Simulation summary

1. surface-fluorinated (-111)-oriented monoclinic HfO2 (fluorine areal density 18.3 nm⁻²), surface F atom (bonded to 2 Hf; 1.3 Å below the adsorbate-free surface's top heavy atom) beside intact adsorbed Si(OEt)4, adsorbate coverage of 0.76 per nm²: PBEsol ΔSCF on r2SCAN+rVV10 geometries (remark: its lab check passed, but had no case like this; the surface is metastable, as it has a lower form; a bond of the surface opens) E_B(F 1s) (adsorbate-free surface E_vac = 0, calibrated to one experimental line) 692.90 eV
2. aqueous oxidation of the Ge-Ge bond of GeH3-GeH3 (a cluster model of germanium) by ClO⁻, oxidation by a one-step mechanism, 1 mol dm⁻³ etchant, 3 explicit water molecules added: LC-ωPBE-D3(BJ)/SMD//B3LYP-D4 (remark: this method missed its lab check; the change with temperature is unreliable; only the oxidant's O transfer was searched, and its Cl transfer may be much faster; ωB97M-V's barriers for Ge and SiGe are far above those from measured etch rates) per-bond log10 TST rate (rate in s⁻¹) for 1 M etchant at T = 80 °C -12.4
3. Mg-for-Ir substitution in amorphous Ir45Ta55, average over sites: PBEsol on r2SCAN geometries (remark: not checked against measurements; a learned potential made the glass; only 1 site gave a value; sites were chosen for an easy hop of the host's atom) vacancy-mediated migration barrier into an adjacent Ir vacancy 0.88 eV
4. bare Au(111), ordered monolayer of the sulfonic acid C10H5F17O3S (R-SO3H → RSO3* + ½ H2, R = 1H,1H,2H,2H-perfluorodecyl), 2.29 molecules per nm², 1 per cell: optB88-vdW on rev-vdW-DF2 geometries (remark: not checked against measurements; noisy by about 0.05 eV; without the herringbone reconstruction) substrate work function before coating 5.47 eV
5. pristine (111) facet of Al, ordered monolayer of the carboxylic acid C9H18O2 (R-COOH → RCOO* + ½ H2, R = octyl), Γ = 3.63 molecules nm⁻², 1/cell: r2SCAN+rVV10 on rev-vdW-DF2 geometries (remark: not checked against measurements; a thicker slab binds a little more weakly) monolayer formation energy per molecule from the uncoated substrate and the vapor (negative values favorable) -2.35 eV
6. amorphous InGaZnO_x (In/Ga/Zn molar ratio 1/3/2), Zn atom (bonded to 4 O; to 5 O without the defect; 2.50 Å from the defect) at an O vacancy (charge 0; the missing O was bonded to 1 In, 1 Ga and 2 Zn; nearest metals In at 1.5 Å, Zn at 1.8 Å, Ga at 2.0 Å, Zn at 2.5 Å and Ga at 3.6 Å): HSE06 on r2SCAN geometries (remark: such values missed their lab check; a learned potential made the glass) C_Q(⁶⁷Zn) 20.5 MHz
7. (101) surface of α-cristobalite SiO2 with 4.9 Q³ silanols per nm², reaction Ge-O-H* + ZnEt2 → Ge-O-ZnEt* + C2H6 (next cycle's ligand exchange; following O-H* + GeCl4 → O-GeCl3* + HCl and then O-GeCl3* + H2O → O-GeCl2(OH)* + HCl and then O-GeCl2(OH)* + H2O → O-GeCl(OH)2* + HCl and then O-GeCl(OH)2* + H2O → O-Ge(OH)3* + HCl; the grafted Ge is bonded to one O of the surface), calculated in a cell of 1.63 square nanometers: transition-state theory on HSE06-D3(BJ)//r2SCAN+rVV10 (remark: r2SCAN+rVV10 missed its lab check on barriers) log10 of the pseudo-first-order rate constant (s⁻¹) for reaction of a free site with the gas at 1 Torr and 100 °C -0.5, log10 of the pseudo-first-order rate constant (s⁻¹) for reaction of a free site with the gas at 1 Torr and 200 °C -0.3, log10 of the pseudo-first-order rate constant (s⁻¹) for reaction of a free site with the gas at 1 Torr and 300 °C -0.1, log10 of the pseudo-first-order rate constant (s⁻¹) for reaction of a free site with the gas at 1 Torr and 400 °C 0.0, log10 of the rate constant (s⁻¹) for reaction from the adsorbed state at 100 °C 1.8, log10 of the rate constant (s⁻¹) for reaction from the adsorbed state at 200 °C 4.1
8. ordered Hf0.5Zr0.5O2 (Pc, monoclinic), Sr substitutional on Hf complexed with a Ta substitutional on Hf (Sr(Hf)–Ta(Hf)), polar orthorhombic phase, Hf and Zr in alternate (001) planes, charge 0, spin 1/2, about C1 symmetry, nucleus: O with 1 O at 2.08 Å, 2 Zr at 2.20 to 2.33 Å and 2 Hf at 2.21 to 2.24 Å, 2.08 Å from the atom with the most spin: r2SCAN on HSE06 geometries (remark: this charge is never the stable one; in a test radical the isotropic part was over 25% off the all-electron value) isotropic ¹⁷O hyperfine constant A_iso -87.1 MHz, A_dip(¹⁷O) (A∥ = A_iso + 2A_dip) -58.6 MHz
9. interstitial H near the Al2O3/Si(001) interface, 0.8 Å into the Si from interface 1, the upper (001) face of Si against Al2O3, bonded to 1 O at charge +1, bonded to 1 Si at charge -1: r²SCAN (remark: one site in one model; shallow levels aren't counted; its depth differs with its charge) single stable charge state over the full range of E_F in the Si gap 1 e
10. Ge(100)-(2×1) with every dimer capped by one OH and one H, the OH groups aligned on one side of the row, surface Ge atom (bonded to H and 2 Ge, and to O of the adsorbate; 1.6 Å below the adsorbate-free surface's top heavy atom) beside reacted O3 (split into O (on Ge) and O2 (on Ge)), adsorbate coverage of 0.78 per nm²: r2SCAN+rVV10 (remark: other products may be lower) bond length d(Ge-H) 1.54 Å, shortest Ge-Ge bond distance 2.43 Å, longest Ge–Ge bond 2.45 Å, bond length between surface Ge and adsorbate O 1.82 Å
11. sapphire (Al2O3), Pt substitutional on Al (Pt(Al)), spin-polarized, total moment 1 μB at charge state 0 and 2 μB at charge state -1: HISS (remark: such values missed their lab check) vertical emission energy for radiative capture of an electron by the defect in charge state 0 2.27 eV, vertical absorption energy for exciting an electron from the defect at charge -1 to the conduction band 5.89 eV, vertical transition energy for radiative hole capture, initial charge state -1 3.55 eV, E_abs for hole photoemission to the valence band from q = 0 (vertical) 7.17 eV
12. pristine (0001) facet of Co, ordered monolayer of the alkyne C20H38 (R-C≡CH → RCC* + ½ H2, R = octadecyl), Γ = 5.44 molecules nm⁻², 2/cell: optB88-vdW on rev-vdW-DF2 geometries (remark: this kind of calculation missed its lab check; such changes were mostly too negative; noisy by about 0.05 eV) work function change upon coating -1.37 eV
13. amorphous InGaZnO_x (In/Ga/Zn molar ratio 4/1/1), O atom (bonded to 4 In; 2.80 Å from the defect) at an O vacancy (charge 0; the missing O was bonded to 4 In; nearest metals In at 1.8 Å, In at 2.0 Å, In at 2.4 Å, In at 2.7 Å and In at 3.6 Å): r²SCAN (remark: such values missed their lab check; a learned potential made the glass; it may ionize in a larger cell) electric quadrupole coupling constant C_Q of the O-17 nucleus -3.86 MHz, EFG asymmetry parameter η 0.80
14. In-Ga-O in the amorphous phase (In:Ga at. ratio 2:1), In atom (bonded to 6 O; 3.61 Å from the defect) at interstitial H (charge -1; as H on metal; nearest metals Ga at 1.6 Å, In at 2.1 Å, Ga at 3.0 Å, Ga at 3.1 Å and Ga at 3.4 Å): r²SCAN (remark: not checked against measurements; a learned potential made the glass; usually not the lowest form at this charge; without the cell's charged background, about 0.2 eV higher per unit of positive charge; with the core hole its sign may differ) ΔE_B(In 1s, initial state) with respect to the pristine-film In average -0.27 eV, initial-state chemical shift of the In 1s XPS binding energy from the same atom's defect-free value -0.03 eV
15. pristine palladium (111) substrate, surface Pd atom (bonded to 9 Pd, and to C of the adsorbate; 0.1 Å above the adsorbate-free surface's top heavy atom) beside the adsorbed product of the step ZnEt2 → ZnEt* + Et*, adsorbate coverage of 0.95 per nm²: r2SCAN on r2SCAN+rVV10 geometries (remark: the product may have lower forms) ground-state q_Bader(Pd) 0.07 e, Q_Bader of Pd (final state, incl. core-hole charge) 0.20 e
16. the gas-phase dissociative ionization e⁻ + Ge(Me-amd)2 → Ge(Me-amd) + Me-amd⁺ (rearranged) + 2 e⁻, Me-amd: N,N'-dimethylacetamidinato: PBE0-D3(BJ)//ωB97X-D3(BJ) (remark: not checked against measurements) 0 K thermochemical threshold energy 11.13 eV